Computed values

N on O's site in amorphous In-Ga-Zn oxide (In:Ga:Zn = 1:2:1), at an O site originally bonded to Ga at 1.95 Å, Ga at 1.98 Å, Zn at 2.03 Å, In at 2.16 Å | HISS (remark: a learned potential made the glass; not checked against measurements, and a related check on crystals missed; a single hole may be bound too weakly; one site in one model) | effective two-electron correlation energy (U_eff): -1.03 eV
Cu(111) (clean surface), reaction Ru(tmm)(CO)3 → Ru(tmm)(CO)2* + CO* (Ru(tmm)(CO)3 = tricarbonyl(trimethylenemethane)ruthenium) at a full inhibitor layer of methanesulfonic acid (bound by MeSO3H → CH3SO3* + ½ H2; 5.4 per nm²), less one molecule per cell,, slab cell with a surface area of 1.48 nm² | rev-vdW-DF2//r2SCAN+rVV10 (remark: not checked against measurements; the inhibitors move aside, over an unknown barrier; the reference layer relaxed to a lower form) | energy change of reaction from isolated reactants to adsorbed products: 0.57 eV
adsorbed CH3 on the Al/Ni-terminated (110) surface of NiAl, lateral cell area: 0.94 nm² | rev-vdW-DF2 (remark: not checked against measurements; the surface itself rearranges; at best metastable in rev-vdW-DF2; a forced packing, past saturation) | average binding energy per adsorbate at 12.8 per nm², with negative meaning bound: -1.12 eV
the Pt adatom on Si-terminated I4/mmm Pt2Si(110), ideal cut, lowest-energy termination | DFT-PBEsol (remark: the same calculation in r2SCAN missed its lab check on pure metals' adatoms) | migration barrier along [-110]: 0.05 eV | Q_∥ (E_f + E_m) for diffusion parallel to [-110], stoichiometric crystal at 300 °C: 0.87 eV | hopping barrier across [-110]: 0.32 eV | diffusion activation energy normal to [-110], including the defect formation energy, for the stoichiometric crystal at 300 °C: 1.14 eV | migration energy perpendicular to [-110] referenced to the lowest metastable state on the path: 0.30 eV